Calculated properties

compound  symmetry  theory  calculated Eg^dir [eV]
NaGaTe₂  No. 140  HSE06  1.04